Y2AlIr3 (R-3m) by PBEsol -> calculated Eg 0.00 eV
Pd₂InSb(001) surface (P2₁/c, monoclinic), 9.2 Å film by LDA -> calculated Eg 0.00 eV